DFT results

At the DFT (PBEsol) level, GaB$_{2}$N$_{2}$P in I-4m2 shows a lowest optical phonon frequency at Γ (imaginary shown as negative) of 220.5 cm-1.
According to HSE06 hybrid DFT, BaPt$_{2}$Al$_{2}$ in I4/mmm (constrained to the BaPt$_{2}$Zn$_{2}$ lattice) has a density of electronic states g(E) within roughly 0.2 eV on either side of the Fermi level of 0.458 states/eV per atom.